Task: estimate the r²SCAN+rVV10 result for the fcc Pt(100)/orthorhombic Bi2GeO5(110) interface.
Answer: shortest distance across 2.10 Å and interface dipole 1.54 eV

Task: estimate the r²SCAN+rVV10 result for the bcc Nb(110)/SiC(110) (F-43m) interface.
Answer: shortest distance across 2.12 Å and interface dipole -0.292 eV

Q: What does r²SCAN+rVV10 give for the WC-type MoP(10-10)/tetragonal BPO4(100) interface, lattice match 2?
A: The shortest distance across is 2.91 Å and the interface dipole is 0.0808 eV.

Q: What does r²SCAN+rVV10 give for Fm-3m Ag(110) on P-4m2 InGaP2(112) [zincblende (110)], fit 2?
A: The shortest distance across is 2.45 Å and the interface dipole is -0.488 eV.